Q: What does r²SCAN+rVV10 give for the etch reaction Ni(s) + 2 HCl(g) + 2 NH3(g) → NiCl2(NH3)2(g) + H2(g) of bulk Ni (Fm-3m) (remark: another spin state is close in energy)?
A: The overall reaction energy per removed atom is -1.39 eV.

Q: What does HSE06-D3(BJ)//r²SCAN+rVV10 give for the reaction Zn* + 2 F* + Hacac(g) → Zn vacancy + ZnF(acac)(g) + HF(g) at a top Zn atom (originally bonded to 5 F) on ZnF<sub>2</sub>(101) facet (1.32 nm² supercell) (remark: r2SCAN+rVV10 missed its lab check on which materials etch)?
A: The overall reaction energy per removed atom is 2.93 eV.

Task: estimate the r²SCAN+rVV10 result for the reaction Mg* + 2 F* + en(g) → Mg vacancy + MgF2(en)(g) (en = ethylenediamine) at a top Mg atom (originally bonded to 5 F) on MgF<sub>2</sub>(110) facet (1.58 nm² supercell) (remark: not checked against measurements).
Answer: overall reaction energy per removed atom 4.06 eV

Task: estimate the r²SCAN+rVV10 result for the reaction Y* + 3 F* + 2 Si(CH3)3(OCH3)(g) → Y vacancy + YF(OCH3)2(g) + 2 SiF(CH3)3(g) at a top Y atom (originally bonded to 8 F) on YF<sub>3</sub>(010) facet (1.66 nm² supercell) (remark: this method missed its lab check on which materials etch).
Answer: overall reaction energy per removed atom 6.63 eV

Q: What does ωB97M-V//r²SCAN+rVV10 give for the reaction Zr* + 4 F* + CF3COOH(g) → ZrF3(CF3COO)(g) + HF(g) at the added Zr atom (originally bonded to 6 F) on β-ZrF<sub>4</sub>(100) + 1 ZrF<sub>4</sub> unit (1.54 nm² supercell) (remark: r2SCAN+rVV10 missed its lab check on which materials etch)?
A: The overall reaction energy per removed atom is 2.30 eV.

Task: estimate the RPBE//r²SCAN+rVV10 result for the etch reaction LaCl3(s) + 2 Htfac(g) → LaCl(tfac)2(g) + 2 HCl(g) (tfac = trifluoroacetylacetonate) of LaCl<sub>3</sub> (bulk) (P63/m) (remark: only r2SCAN+rVV10 has a lab check's verdict).
Answer: overall reaction energy per removed atom 0.96 eV

Q: What does HSE06-D3(BJ)//r²SCAN+rVV10 give for the etch reaction BaF2(s) + 2 CH4(g) → Ba(CH3)2(g) + 2 HF(g) of BaF<sub>2</sub> (bulk) (Fm-3m) (remark: only r2SCAN+rVV10 has a lab check's verdict)?
A: The overall reaction energy per removed atom is 9.60 eV.

Q: What does rev-vdW-DF2//r²SCAN+rVV10 give for the reaction Hf* + 4 F* + 2 Hdmae(g) → Hf vacancy + HfF2(dmae)2(g) + 2 HF(g) (dmae = 2-dimethylaminoethoxide) at a top Hf atom (originally bonded to 6 F) on HfF<sub>4</sub>(100) facet (1.52 nm² supercell) (remark: r2SCAN+rVV10 missed its lab check on which materials etch)?
A: The overall reaction energy per removed atom is 2.48 eV.

Task: estimate the RPBE//r²SCAN+rVV10 result for the reaction Ga* + 3 F* + 2 SiBr4(g) → Ga vacancy + GaFBr2(g) + 2 SiFBr3(g) at a top Ga atom (originally bonded to 5 F) on GaF<sub>3</sub>(01-12) slab at its fivefold-coordinated site (2.01 nm² supercell) (remark: r2SCAN+rVV10 missed its lab check on which materials etch).
Answer: overall reaction energy per removed atom 0.32 eV

Task: estimate the HSE06-D3(BJ)//r²SCAN+rVV10 result for the reaction Ni* + 2 HCl(g) + pyridine(g) → Ni vacancy holding 2 H + NiCl2(py)(g) (py = pyridine) at a top Ni atom (originally bonded to 5 O) on clean (100) surface of NiO (1.38 nm² supercell) (remark: not checked against measurements).
Answer: overall reaction energy per removed atom -0.72 eV

Q: What does r²SCAN+rVV10 give for the reaction Al* + 3 F* + Hacnac(g) → Al vacancy + AlF2(acnac)(g) + HF(g) (acnac = 4-iminopent-2-en-2-olate) at a top Al atom (originally bonded to 3 F and 3 O) on fluorinated α-Al2O3(0001), with 10.2 F per nm² (in a rebuilt form of the surface, 1.37 nm² cell) (remark: this method missed its lab check on which materials etch; the surface has many rebuilt forms, and lower ones may exist)?
A: The overall reaction energy per removed atom is 3.72 eV.

Q: What does r²SCAN+rVV10 give for the reaction Hf* + 4 F* + 3 CH3OH(g) → Hf vacancy + HfF(OCH3)3(g) + 3 HF(g) at a top Hf atom (originally bonded to 6 F) on amorphous HfF4 (1.39 nm² cell) (remark: this method missed its lab check on which materials etch; one site of one small amorphous model)?
A: The overall reaction energy per removed atom is 4.31 eV.

Q: What does rev-vdW-DF2//r²SCAN+rVV10 give for the reaction Al* + 3 F* + iPrOH(g) → Al vacancy + AlF2(OiPr)(g) + HF(g) at a top Al atom (originally bonded to 6 F) on alpha-AlF<sub>3</sub> (01-12), 6-fold coordinated site (1.92 nm² supercell) (remark: r2SCAN+rVV10 missed its lab check on which materials etch)?
A: The overall reaction energy per removed atom is 5.26 eV.

Task: estimate the RPBE//r²SCAN+rVV10 result for the reaction Zr* + 4 F* + 2 Hhfac(g) → Zr vacancy + ZrF2(hfac)2(g) + 2 HF(g) at a top Zr atom (originally bonded to 6 F; already out on the surface, 6.4 Å from its lattice site) on fluorinated monoclinic ZrO<sub>2</sub>(-111) surface at a F coverage of 18.0 nm⁻² (1.33 nm² cell of a rebuilt version of the surface) (remark: r2SCAN+rVV10 missed its lab check on which materials etch; the last uptake includes an O atom's return to its site; the surface has many rebuilt forms, and lower ones may exist; the surface is metastable, as it has a lower form).
Answer: overall reaction energy per removed atom 1.32 eV

Task: estimate the HSE06-D3(BJ)//r²SCAN+rVV10 result for the reaction In* + 3 F* + CH3CN(g) → In vacancy + InF3(CH3CN)(g) at a top In atom (originally bonded to 6 F) on InF<sub>3</sub>(01-12) facet (1.17 nm² supercell) (remark: not checked against measurements).
Answer: overall reaction energy per removed atom 3.73 eV

Task: estimate the ωB97M-V//r²SCAN+rVV10 result for the reaction In* + 3 F* + 3 SiI4(g) → In vacancy + InI3(g) + 3 SiFI3(g) at a top In atom (originally bonded to 3 O and 3 F) on fluorinated (111) facet of bixbyite In<sub>2</sub>O<sub>3</sub> carrying 3.4 F per square nanometre (1.78 nm² supercell) (remark: r2SCAN+rVV10 missed its lab check on which materials etch).
Answer: overall reaction energy per removed atom 2.03 eV

Task: estimate the ωB97M-V//r²SCAN+rVV10 result for the reaction Sn* + 4 F* + 4 HCOOH(g) → Sn vacancy + Sn(HCOO)4(g) + 4 HF(g) at a top Sn atom (originally bonded to 6 F) on SnF4(001) (1.65 nm² cell) (remark: r2SCAN+rVV10 missed its lab check on which materials etch).
Answer: overall reaction energy per removed atom 3.89 eV

Q: What does ωB97M-V//r²SCAN+rVV10 give for the etch reaction TiO2(s) + 4 Htfac(g) → Ti(tfac)4(g) + 2 H2O(g) (tfac = trifluoroacetylacetonate) of bulk TiO2 (I41/amd) (remark: only r2SCAN+rVV10 has a lab check's verdict)?
A: The overall reaction energy per removed atom is 0.35 eV.

Q: What does r²SCAN+rVV10 give for the reaction Mn* + 2 Cl* + 2 HCOOH(g) → Mn vacancy + Mn(HCOO)2(g) + 2 HCl(g) at a top Mn atom (originally bonded to 5 Cl) on MnCl<sub>2</sub>(10-14) facet (1.58 nm² supercell) (remark: this method missed its lab check on which materials etch)?
A: The overall reaction energy per removed atom is 3.17 eV.

Task: estimate the HSE06-D3(BJ)//r²SCAN+rVV10 result for the reaction Sr* + 2 F* + 2 Zn(C2H5)2(g) → Sr vacancy + Sr(C2H5)2(g) + 2 ZnF(C2H5)(g) at a top Sr atom (originally bonded to 7 F) on SrF<sub>2</sub>(111) facet (1.29 nm² supercell) (remark: r2SCAN+rVV10 missed its lab check on which materials etch).
Answer: overall reaction energy per removed atom 9.85 eV

Q: What does rev-vdW-DF2//r²SCAN+rVV10 give for the etch reaction PdCl2(s) + CH3CN(g) → PdCl2(CH3CN)(g) of bulk PdCl2 (Pnnm) (remark: only r2SCAN+rVV10 has a lab check's verdict)?
A: The overall reaction energy per removed atom is 1.35 eV.

Q: What does r²SCAN+rVV10 give for the reaction Y* + 3 HCl(g) + DME(g) → Y vacancy holding 3 H + YCl3(DME)(g) (DME = 1,2-dimethoxyethane) at a top Y atom (originally bonded to 5 O) on clean bixbyite Y<sub>2</sub>O<sub>3</sub>(111) (1.94 nm² supercell) (remark: not checked against measurements)?
A: The overall reaction energy per removed atom is -2.32 eV.

Q: What does RPBE//r²SCAN+rVV10 give for the etch reaction NiF2(s) + pyridine(g) → NiF2(py)(g) (py = pyridine) of NiF<sub>2</sub> (bulk) (P42/mnm) (remark: only r2SCAN+rVV10 has a lab check's verdict)?
A: The overall reaction energy per removed atom is 0.58 eV.

Q: What does rev-vdW-DF2//r²SCAN+rVV10 give for the reaction Fe* + 2 HCl(g) + 2 N2H4(g) → FeCl2(N2H4)2(g) + H2(g) at the added Fe atom (originally bonded to 4 Fe) on Fe(110) with an adatom (1.44 nm² cell) (remark: not checked against measurements)?
A: The overall reaction energy per removed atom is -2.09 eV.

Task: estimate the rev-vdW-DF2//r²SCAN+rVV10 result for the etch reaction ScF3(s) + 3 C2H6(g) → Sc(C2H5)3(g) + 3 HF(g) of bulk ScF3 (Pm-3m) (remark: only r2SCAN+rVV10 has a lab check's verdict).
Answer: overall reaction energy per removed atom 11.13 eV

Task: estimate the HSE06-D3(BJ)//r²SCAN+rVV10 result for the etch reaction CdF2(s) + 2 HCl(g) → CdCl2(g) + 2 HF(g) of bulk CdF2 (Fm-3m) (remark: only r2SCAN+rVV10 has a lab check's verdict).
Answer: overall reaction energy per removed atom 1.11 eV

Q: What does RPBE//r²SCAN+rVV10 give for the etch reaction CaF2(s) + CH3OH(g) → CaF(OCH3)(g) + HF(g) of CaF<sub>2</sub> (bulk) (Fm-3m) (remark: only r2SCAN+rVV10 has a lab check's verdict)?
A: The overall reaction energy per removed atom is 3.88 eV.

Q: What does HSE06-D3(BJ)//r²SCAN+rVV10 give for the reaction Hf* + 4 F* + 4 C2H6(g) → Hf vacancy + Hf(C2H5)4(g) + 4 HF(g) at a top Hf atom (originally bonded to 6 F) on amorphous HfOF2 (1.39 nm² cell) (remark: r2SCAN+rVV10 missed its lab check on which materials etch; one site of one small amorphous model)?
A: The overall reaction energy per removed atom is 12.23 eV.

Q: What does ωB97M-V//r²SCAN+rVV10 give for the etch reaction 1/2 Ga2O3(s) + 3 HCl(g) + N2H4(g) → GaCl3(N2H4)(g) + 1.5 H2O(g) of Ga<sub>2</sub>O<sub>3</sub> (bulk) (C2/m) (remark: only r2SCAN+rVV10 has a lab check's verdict)?
A: The overall reaction energy per removed atom is -1.43 eV.

Task: estimate the HSE06-D3(BJ)//r²SCAN+rVV10 result for the etch reaction ZnCl2(s) + 2 SMe2(g) → ZnCl2(SMe2)2(g) of ZnCl<sub>2</sub> (bulk) (Pna21) (remark: only r2SCAN+rVV10 has a lab check's verdict).
Answer: overall reaction energy per removed atom -0.05 eV

Task: estimate the rev-vdW-DF2//r²SCAN+rVV10 result for the reaction Li* + F* + 2 NMe3(g) → Li vacancy + LiF(NMe3)2(g) at a top Li atom (originally bonded to 5 F) on LiF(100) facet (1.18 nm² supercell) (remark: not checked against measurements).
Answer: overall reaction energy per removed atom 2.25 eV

Q: What does HSE06-D3(BJ)//r²SCAN+rVV10 give for the reaction Co* + 2 Cl* + 2 N2H4(g) → Co vacancy + CoCl2(N2H4)2(g) at a top Co atom (originally bonded to 5 Cl) on CoCl2(10-14) (1.49 nm² cell) (remark: not checked against measurements; another spin state is close in energy)?
A: The overall reaction energy per removed atom is 0.52 eV.